First-principles data

1. Al2As4Sr3 (space group No. 15), Cr atom occupying an Al lattice site (Cr_Al): r2SCAN+rVV10 with HSE06 band edges (remark: further charges may be stable) emission width at 300 K (electron capture at charge 0) 0.29 eV
2. hafnium trisulfide (HfS3) (space group No. 63), Se atom occupying a S lattice site (Se_S), 8g site at (0.2, 0.91, 0.25): r2SCAN+rVV10 with HSE06 band edges emission width at 300 K (hole capture at charge -2) 0.39 eV
3. InS3Sc (space group No. 36), N atom occupying a S lattice site (N_S), at (0, 0.39, 0.68), Wyckoff 4a: r2SCAN+rVV10 with HSE06 band edges (remark: further charges may be stable) emission width at 300 K (electron capture at charge 0) 0.44 eV
4. InScTe3 (space group No. 36), F atom occupying a Te lattice site (F_Te), at (0, 0.4, 0.69), Wyckoff 4a: r2SCAN+rVV10 with HSE06 band edges emission width at 300 K (electron capture at charge 0) 0.33 eV